Simulation summary

1. MnFe2Ni (P3m1), (11-20) surface, 4.9 Å film: DFT (LDA) electron work function 3.97 eV
2. ordered Hg0.5Zn0.5S (#115), point defect Cd_Hg, 1 in 8: DFT-r2SCAN substitution energy E_sub -1.19 eV
3. SrPdAs (11-20) (#194), 4.2 Å film: DFT-r2SCAN electron work function 3.89 eV
4. MoPtNi2 (100) (#119), 3.6 Å film: BEEF-vdW (remark: doubtful: it includes the strain energy of another functional's geometry) γ_surf 2.41 J m⁻²
5. InCrO3 (#148): DFT-HSE06 calculated band-gap energy 3.51 eV
6. CaBi2O6 (#136), point defect H_i^{×}, 36-atom cell, from the pure elements: r²SCAN+rVV10 (remark: doubtful: it includes the strain energy of another functional's geometry) formation enthalpy -1.61 eV
7. Ba2Mn2As2N (#12): PBEsol+DMFT max. long-lived d moment (PM state) 1.713 Bohr magnetons, highest instantaneous on-site magnetic moment of the d electrons 2.582 Bohr magnetons, quasiparticle mass enhancement 3.055
8. D019 Ti3In (P63/mmc), Cd substituting for In, 1 in 6: DFT-PBEsol substitution energy E_sub 0.80 eV
9. BaNb6ZnO9 (#8), close pair: DFT-r2SCAN electronic density of states near the Fermi level (within about 0.4 eV) 0.221 states/eV per atom
10. MgS2 (001) (#205), 15.2 Å film: DFT-r2SCAN EA 3.06 eV
11. Hf6PtAl2 (#189), point defect H_i^{×}, 27-atom cell, from the pure elements: r²SCAN+SOC (remark: doubtful: it includes the strain energy of another functional's geometry) formation enthalpy -0.75 eV
12. Cd5SSe2Te2 (010) (#8), 6.6 Å film: DFT-HSE06 calculated min. direct gap 2.282 eV
13. TaP (#109), point defect Hf_Ta, 1 in 18: DFT-r2SCAN lattice parameter a 3.329 Å, length of lattice vector c 11.44 Å, mean distance between the dopant and its 6 nearest neighbours 2.570 Å, relative change in mean atomic volume 0.624 %
14. HfSnS2Te2 (#10), 2D slab, 2 layers: SOGGA electronic density of states near the Fermi level (within about 0.2 eV) 0.155 states/eV per atom
15. GaTeSiAs (#156), 2D slab, 2 layers: GAM (remark: doubtful) ionization potential (IP) 5.25 eV
16. Ru2O5 (C2/c), F substituting for O (site 2 of 3), 1 in 20: r²SCAN+D3(BJ) substitution energy E_sub -1.45 eV
17. MnAsS4, point defect As_S^{×} (next to 1 As and 2 Mn) in a sheet, 36-atom cell, from the pure elements: DFT-HSE06 (remark: doubtful: it includes the strain energy of another functional's geometry) formation enthalpy 0.92 eV
18. MgCoNi2N (P4/mmm): DFT-PBEsol electronic density of states near the Fermi level (within about 0.4 eV) 0.679 states/eV per atom, DOS spin polarization near E_F -16.78 %, G_VRH 88.14 GPa, VRH-averaged elastic modulus E 229.7 GPa, stiffness matrix element C11 332.2 GPa, stiffness matrix element C12 118.1 GPa
19. La2RhAu3Zn4 (#115), point defect Rh_Au^{×} (5-fold site), 30-atom cell: DFT-PBEsol electronic density of states near the Fermi level (within about 0.4 eV) 0.576 states/eV per atom
20. ZrPdSn (001) (#62), 11.8 Å film: MACE-MPA-0 (machine-learned potential) (remark: doubtful) γ_surf 1.29 J m⁻²
21. Ba2NiO4 (I4/mmm), neutral Ba interstitial, 35-atom cell, from the pure elements: r²SCAN+rVV10 formation enthalpy 0.26 eV
22. CaNi4Al8 (#12), point defect Ca_Ni^{×}, 26-atom cell: DFT-r2SCAN mean outward displacement of first-shell atoms from the defect site 0.164 Å, displacement d_max of the most displaced host atom 0.222 Å
23. Ca3PClI2 (P4/mmm): r²SCAN-L enthalpy of formation -1.82 eV per atom
24. ZnIn7 (#225), point defect Mg_Zn, 1 in 4: r²SCAN+rVV10 (remark: doubtful) electronic density of states near the Fermi level (within about 0.4 eV) 0.494 states/eV per atom
25. Cu2FeSnS4 (#111), point defect Sn_i^{×}, 32-atom cell: PBEsol+DMFT max. long-lived d moment (PM state) 3.144 Bohr magnetons, highest instantaneous on-site magnetic moment of the d electrons 3.243 Bohr magnetons
26. BaMo6Te8 (#148), point defect Mo_Te^{×} (3-fold site), 30-atom cell, from the pure elements: DFT-r2SCAN formation enthalpy 3.79 eV
27. CoPt2Pd2 (#139): PET-OMat-S (machine-learned potential) lowest zone-center optical phonon frequency (negative if imaginary) 72.55 cm⁻¹
28. Rb2MnBr4 (I4/mmm), Cl substituting for Br (next to 1 Mn), 1 in 16: DFT-HSE06 calculated largest energy gap near the Fermi level 4.526 eV, calculated occupied-unoccupied gap 4.526 eV, net μ_spin per cell 0.000 Bohr magnetons, maximum local spin moment 4.628 Bohr magnetons
29. In3Se4, 2D slab: r²SCAN+rVV10 electronic density of states near the Fermi level (within about 0.4 eV) 0.170 states/eV per atom
30. MnCu2Al Heusler alloy, point defect Cu_Mn^{×}, 32-atom cell: DFT-PBEsol mean outward displacement of first-shell atoms from the defect site -0.010 Å, displacement d_max of the most displaced host atom 0.010 Å
31. Mo3Ag (010) (#65), 6.5 Å film: DFT-r2SCAN average nearest-neighbor distance 2.656 Å, height difference between the highest and lowest nuclei in the film 4.568 Å, shortest nearest-neighbor distance 2.597 Å
32. CsKSiH6 (F-43m), neutral Cs vacancy, 72-atom cell: DFT-r2SCAN (remark: doubtful) net μ_spin per cell 0.249 Bohr magnetons, maximum local spin moment 0.008 Bohr magnetons